Simulation summary

HSE06 predicts that a palladium-on-magnesium substitution in cubic ordered Mg0.125Zn0.875Se (No. 216) (ordered alloy) has a ZPL energy for hole capture by the -1 charge state of 1.39 eV, a relaxation energy for hole capture in charge state -1 of 0.23 eV, an average phonon energy ⟨ħω⟩ for hole trapping at a defect of charge -1 of 23 meV, a Huang–Rhys factor S (lower bound, hole capture, q = -1) of 10.0, a classical barrier height Eb for nonradiative h⁺ capture at q = -1 of 1.47 eV and a peak photon energy emitted if hole capture by the -1 charge state is radiative of 1.16 eV.